fcc-Ir(100) + 1 N adatom/cell (A = 118 Å² per surface cell) was studied in DFT-r2SCAN (remark: not checked against measurements), where its k∥-conserving fraction of electron reflection equals 0.72 and its interband reflection fraction for electrons equals 0.28.

fcc-Rh(100) + 1 Al adatom/cell (A = 116 Å² per surface cell) was studied in DFT-r2SCAN (remark: not checked against measurements), where its k∥-conserving fraction of electron reflection equals 0.79 and its interband reflection fraction for electrons equals 0.29.

Cl/Al(111) (fcc Al) at 3.6 Cl atoms/nm² after random deposition and annealing (averaged over 2 configurations, surface cell area 111 Å²) was studied in DFT-r2SCAN (remark: not checked against measurements), where its k∥-conserving fraction of electron reflection equals 0.66 and its interband reflection fraction for electrons equals 0.07.

O/Ru(11$\bar{2}$0) (hcp Ru) at 16.3 O atoms/nm² after random deposition and annealing (averaged over 2 configurations, surface cell area 80 Å²) was studied in DFT-r2SCAN (remark: not checked against measurements), where its k∥-conserving fraction of electron reflection equals 0.47 and its interband reflection fraction for electrons equals 0.58.

fcc-Cu(110) + 1 S adatom/cell (A = 108 Å² per surface cell) was studied in DFT-r2SCAN (remark: not checked against measurements), where its k∥-conserving fraction of electron reflection equals 0.64 and its interband reflection fraction for electrons equals 0.00.

Within DFT-r2SCAN, bcc molybdenum with its (110) face coated by a thin layer of melt-quenched SiO$_{2}$ (layer areal density 40 atoms/nm², average of 2 samples, 112 Å² in-plane cell) (remark: not checked against measurements; a learned potential made the layer) is found to have a k∥-conserving fraction of electron reflection of 0.34 and an interband reflection fraction for electrons of 0.42.

Within DFT-r2SCAN, atomic sulfur on the aluminum-terminated (100) facet of NiAl in the CsCl structure (one adatom per cell) (A = 131 Å² per surface cell) (remark: not checked against measurements) is found to have a k∥-conserving fraction of electron reflection of 0.81 and an interband reflection fraction for electrons of 0.03.

(110) face of CsCl-type RhAl with an isolated Al adatom in each surface cell (A = 100 Å² per surface cell) was studied in DFT-r2SCAN (remark: not checked against measurements; a wider cell would probably scatter more), where its k∥-conserving fraction of electron reflection equals 0.90 and its interband reflection fraction for electrons equals 0.09.

P-3m1 Pt2Al3(01-12) with one adsorbed O atom per cell (151 Å² surface cell) was studied in DFT-r2SCAN (remark: not checked against measurements), where its k∥-conserving fraction of electron reflection equals 0.87 and its interband reflection fraction for electrons equals 0.46.

bcc Mo(111) roughened by 0.5 monolayer of its own atoms on random lattice sites (averaged over 2 configurations, surface cell area 155 Å²) was studied in DFT-r2SCAN (remark: not checked against measurements), where its k∥-conserving fraction of electron reflection equals 0.39 and its interband reflection fraction for electrons equals 0.46.

fluorite-structured AuAl$_{2}$(110) with one chlorine adatom in each surface cell (A = 153 Å² per surface cell) was studied in DFT-r2SCAN (remark: not checked against measurements; the bare face reconstructs in this cell), where its k∥-conserving fraction of electron reflection equals 0.80 and its interband reflection fraction for electrons equals 0.21.

MnP-type NiSi(010) roughened by a compact island of about half a monolayer of its own atoms (A = 114 Å² per surface cell) was studied in DFT-r2SCAN (remark: not checked against measurements), where its k∥-conserving fraction of electron reflection equals 0.34 and its interband reflection fraction for electrons equals 0.60.

SiO$_{2}$/Ru$_{2}$Al$_{3}$(110) interface with a thin melt-quenched SiO$_{2}$ layer on Os$_{2}$Al$_{3}$-type Ru$_{2}$Al$_{3}$ (layer areal density 39 atoms/nm², average of 2 samples, 155 Å² in-plane cell) was studied in DFT-r2SCAN (remark: not checked against measurements; a learned potential made the layer), where its k∥-conserving fraction of electron reflection equals 0.43 and its interband reflection fraction for electrons equals 0.49.

Al-terminated θ-CuAl2(110) under a thin melt-quenched SiOCH layer (layer of 53 atoms per nm², mean of 2 samples, cut with its top layer 1.35 Å above the next (Al) layer, termination variant 1, 163 Å² surface cell) was studied in DFT-r2SCAN (remark: not checked against measurements; a learned potential made the layer), where its k∥-conserving fraction of electron reflection equals 0.46 and its interband reflection fraction for electrons equals 0.37.

D513 Cu2Al3(11-20) roughened by a half-monolayer strip of its own atoms between two straight steps (steps spaced roughly 14.2 Å apart, supercell area A = 142 Å²) was studied in DFT-r2SCAN (remark: not checked against measurements), where its k∥-conserving fraction of electron reflection equals 0.56 and its interband reflection fraction for electrons equals 0.18.

I4/mmm Pt2Si(112) with 14.6 O atoms per nm², deposited at random and annealed (averaged over 2 configurations, surface cell area 137 Å²) was studied in DFT-r2SCAN (remark: not checked against measurements), where its k∥-conserving fraction of electron reflection equals 0.44 and its interband reflection fraction for electrons equals 0.35.

CsCl-type RuAl(110) with 4.0 O atoms per nm², deposited at random and annealed (mean of 2 samples, 101 Å² surface cell) was studied in DFT-r2SCAN (remark: not checked against measurements), where its k∥-conserving fraction of electron reflection equals 0.47 and its interband reflection fraction for electrons equals 0.45.

Within DFT-r2SCAN, face-centered cubic Al(111) coated with a thin melt-quenched SiO$_{2}$ film (layer areal density 38 atoms/nm², average of 2 samples, 111 Å² in-plane cell) (remark: not checked against measurements; a learned potential made the layer) is found to have a k∥-conserving fraction of electron reflection of 0.28 and an interband reflection fraction for electrons of 0.10.

Within DFT-r2SCAN, Mo/Si-terminated A15 Mo3Si(100) roughened by 0.5 monolayer of its own atoms on random lattice sites (averaged over 2 configurations, surface cell area 95 Å²) (remark: not checked against measurements) is found to have a k∥-conserving fraction of electron reflection of 0.36 and an interband reflection fraction for electrons of 0.65.

Al-terminated θ-CuAl2(100) under a thin melt-quenched SiO2 layer (115 Å² surface cell, crystal cut with its topmost layer 1.09 Å above the adjacent (Al) layer, covered by 39 atoms/nm², mean of 2 samples) was studied in DFT-r2SCAN (remark: not checked against measurements; a learned potential made the layer; the bare face reconstructs in this cell), where its k∥-conserving fraction of electron reflection equals 0.39 and its interband reflection fraction for electrons equals 0.48.

Within DFT-r2SCAN, D022 Al3Hf(112) roughened by 0.5 monolayer of its own atoms on random lattice sites (averaged over 2 configurations, surface cell area 116 Å²) (remark: not checked against measurements) is found to have a k∥-conserving fraction of electron reflection of 0.36 and an interband reflection fraction for electrons of 0.33.

Within DFT-r2SCAN, D022 Al3Ti(112) with one adsorbed C atom per cell (A = 110 Å² per surface cell) (remark: not checked against measurements) is found to have a k∥-conserving fraction of electron reflection of 0.47 and an interband reflection fraction for electrons of 0.32.

Within DFT-r2SCAN, thin melt-quenched Ta film on fcc Rh(111) (layer areal density 26 atoms/nm², average of 2 samples, 100 Å² in-plane cell) (remark: not checked against measurements; a learned potential made the layer; so thin a layer can crystallize, which makes the result depend on the cell; the samples are probably one ordered structure) is found to have a k∥-conserving fraction of electron reflection of 0.46 and an interband reflection fraction for electrons of 0.49.

Within DFT-r2SCAN, face-centered cubic Rh(110) coated with a thin melt-quenched Al$_{2}$O$_{3}$ film (layer areal density 49 atoms/nm², average of 2 samples, 123 Å² in-plane cell) (remark: not checked against measurements; a learned potential made the layer) is found to have a k∥-conserving fraction of electron reflection of 0.61 and an interband reflection fraction for electrons of 0.37.